Simulation summary

[r2SCAN meta-GGA] Zr4CuC2N [R-3m], neutral C vacancy, 32-atom cell, from the pure elements (remark: doubtful: the cells may differ in a second way, such as a distortion that only some of them made, so their differences needn't come from the stated change): defect formation energy = 2.38 eV
[N12] ordered Hf0.5Ti1.5Al [P-3m1], Nb atom occupying a Hf lattice site, 1 in 6: density of electronic states g(E) within roughly 0.4 eV on either side of the Fermi level = 1.020 states/eV per atom
[r2SCAN meta-GGA] Ag3BiSe4 [Pmn21]: cell parameter a = 8.534 Å, unit-cell edge length b = 7.484 Å, c = 7.095 Å
[HSE06 hybrid DFT] FeRh2Ge(100) surface [I4/mmm], 5.9 Å film: density of electronic states g(E) within roughly 0.2 eV on either side of the Fermi level = 0.354 states/eV per atom, degree of spin polarisation around EF = -17.76 %, maximum spin magnetic moment on a single atom = 3.607 Bohr magnetons
[HSE06 hybrid DFT] MnAg3Se4(100) surface [I-42m], 11.7 Å film: net spin moment = 0.25 Bohr magnetons per atom
[DFT (PBEsol)] Sc5FeZn4 [P4/mmm], Cd atom occupying a Zn lattice site (next to 8 Sc and 6 Zn), 1 in 16: density of electronic states g(E) within roughly 0.4 eV on either side of the Fermi level = 0.839 states/eV per atom
[DFT (PBEsol)] Y2PTe [R3m], Zr atom occupying an Y lattice site (3-fold site), 1 in 14: density of electronic states g(E) within roughly 0.4 eV on either side of the Fermi level = 0.412 states/eV per atom
[r2SCAN meta-GGA] TaZn2 [P63/mmc]: density of electronic states g(E) within roughly 0.4 eV on either side of the Fermi level = 0.544 states/eV per atom